Computed values

M-YTaO4 (space group C2/c), Mo replacing Ta, 25% Mo by TASK => net spin moment of the cell 1 μB, largest spin moment on one atom 0.858 μB
Co5CuAl6 (space group Cmmm) by DFT-r2SCAN => net magnetic moment 0.2 μB per atom
ordered Zr0.5Ti0.5Au3 (space group C2/m) by MGGAC => density of states within about 0.4 eV of the Fermi level 0.612 states/eV per atom
BaO6Cl2(010) (space group Fdd2), 10.0 Å film by r2SCAN+rVV10 => theoretical band gap 5.9 eV
HfNb6Mo2(100) (space group C2/m), 9.8 Å film by DFT-r2SCAN => work function 3.8 eV
Ta2MoN3 (space group Pmc21), neutral N vacancy (next to 4 Mo and 1 Ta), 24-atom cell, from the pure elements by DFT-HSE06 (remark: doubtful: it includes the strain energy of another functional's geometry) => formation energy 0.1 eV
2H-CuAlO2, Ag replacing Cu, 1 in 8 by DFT-r2SCAN => substitution energy 0.6 eV
VPd2Ag (space group P4/mmm) by DFT-HSE06 (remark: doubtful: it includes the strain energy of another functional's geometry) => formation energy -0.2 eV per atom